DFT results

LiYSSe in R3m by TPSS => hole effective mass (harmonic mean over directions) 0.820 mₑ
BeCd2SSe2 in P3m1 by mTASK => hole effective mass (harmonic mean over directions) 0.482 mₑ
CsRbZnSe in F-43m by WC => hole effective mass (harmonic mean over directions) 0.880 mₑ, shear modulus (VRH average) 7.44 GPa, Hill-averaged Young's modulus 20.32 GPa, S-wave velocity of the polycrystalline material 1.274 km/s, Debye temperature derived from elastic moduli 133.4 K
TiPt₂S₆ in C2/m by DFT-LDA => hole effective mass (harmonic mean over directions) 1.100 mₑ
IrTeI in P3m1 by rev-vdW-DF2 (remark: doubtful: two programs disagree under rev-vdW-DF2) => hole effective mass (harmonic mean over directions) 0.687 mₑ
CsGeTeS₂ in P1 by GGA-PBEsol (remark: doubtful) => hole effective mass (harmonic mean over directions) 0.403 mₑ
ScAuO₂ in R-3m by WC => hole effective mass (harmonic mean over directions) 0.368 mₑ
Ba₃Sc₄O₉ in R-3m by GGA-PBEsol => hole effective mass (harmonic mean over directions) 1.199 mₑ, shear modulus (VRH average) 67.12 GPa, Hill-averaged Young's modulus 171.8 GPa, elastic stiffness c11 242.7 GPa, elastic stiffness c12 81.20 GPa, elastic stiffness c13 61.37 GPa
Zn₅S₂SeTe₂ in Cm by TASK (remark: doubtful) => hole effective mass (harmonic mean over directions) 0.359 mₑ
Cs2PdO2 in Cmc21 by GGA-PBEsol => hole effective mass (harmonic mean over directions) 1.893 mₑ, shear modulus (VRH average) 17.46 GPa, Hill-averaged Young's modulus 47.36 GPa, polycrystalline Poisson's ratio ν (Hill average) 0.356, isotropic aggregate VP 3.413 km/s
Pb₂MnTeO₆ in Fm-3m by HSE12 (remark: not the ground state; doubtful) => hole effective mass (harmonic mean over directions) 0.818 mₑ
SrLaAuSTe₂ in Cmcm by LMBJ => hole effective mass (harmonic mean over directions) 0.639 mₑ
Pb₂SiS₄ in Ama2 by DFT-LDA => hole effective mass (harmonic mean over directions) 0.873 mₑ
SbAsTeSe2 in Cm by rVV10 (remark: doubtful) => hole effective mass (harmonic mean over directions) 0.486 mₑ
Li₂GaF₅ in P4/mmm by r2SCAN+SOC (remark: doubtful) => hole effective mass (harmonic mean over directions) 2.819 mₑ
NaLiH₄O₂BrI in Pm by r2SCAN meta-GGA (remark: doubtful) => hole effective mass (harmonic mean over directions) 0.977 mₑ
Be3Zn3TeSe5 in Cm by GGA-PBEsol (remark: doubtful: it relaxed to a cell whose proportions differ from the given one's by over 8%) => hole effective mass (harmonic mean over directions) 0.309 mₑ, shear modulus (VRH average) 35.32 GPa, Hill-averaged Young's modulus 90.09 GPa, maximum zone-centre vibrational frequency of the computational cell 497.8 1/cm, BeZnTe₂–BeZnSe₂ mixing energy (R3m endmembers as reference) 28.95 meV per atom, polycrystalline Poisson's ratio ν (Hill average) 0.275
K3LuNb2O8 in P-3m1 by r2SCAN meta-GGA (remark: doubtful) => hole effective mass (harmonic mean over directions) 4.406 mₑ
RaAs2O6 in P-31m by GGA-PBEsol => hole effective mass (harmonic mean over directions) 2.125 mₑ, shear modulus (VRH average) 53.98 GPa, Hill-averaged Young's modulus 139.5 GPa, elastic stiffness c11 238.2 GPa, elastic stiffness c12 91.04 GPa
CsNaPH in P3m1 by rMGGAC => hole effective mass (harmonic mean over directions) 1.622 mₑ
BeMgSn₂P₄ in I-42m by TASK => hole effective mass (harmonic mean over directions) 0.294 mₑ
Lu₂VAsO₈ in I-4m2 by mBEEF => hole effective mass (harmonic mean over directions) 5.143 mₑ
AuIn₄AlSe₈ in P-42m by MGGAC (remark: doubtful) => hole effective mass (harmonic mean over directions) 1.097 mₑ
InAl₄Sb₄P in Cm by r2SCAN meta-GGA (remark: doubtful) => hole effective mass (harmonic mean over directions) 0.213 mₑ
YHBrI in R3m by rVV10 => hole effective mass (harmonic mean over directions) 0.967 mₑ, shear modulus (VRH average) 16.82 GPa, Hill-averaged Young's modulus 42.51 GPa, elastic stiffness c11 88.70 GPa, elastic stiffness c12 23.19 GPa
Cs2KMoBr3F3 in Fmm2 by GGA-PBEsol (remark: doubtful) => hole effective mass (harmonic mean over directions) 5.498 mₑ
NaSc₂BiO₆ in R3 by r2SCAN+D3(BJ)-ATM (remark: doubtful) => hole effective mass (harmonic mean over directions) 5.002 mₑ
HfAuAl in F-43m by GGA-PBEsol (remark: doubtful) => hole effective mass (harmonic mean over directions) 1.083 mₑ
NaLi2Sb in R3m by TASK (remark: doubtful) => hole effective mass (harmonic mean over directions) 0.432 mₑ
Al2B3N4P in Imm2 by HSE06 hybrid DFT (remark: doubtful) => hole effective mass (harmonic mean over directions) 0.425 mₑ
MgCd₃S₂Te₂ in Fmm2 by r2SCAN meta-GGA => hole effective mass (harmonic mean over directions) 0.349 mₑ, maximum zone-centre vibrational frequency of the computational cell 316.3 1/cm
Ca₂LaRuO₆ in P-1 by r2SCAN meta-GGA (remark: not the ground state) => hole effective mass (harmonic mean over directions) 3.096 mₑ, highest spin moment of any atom 1.820 μB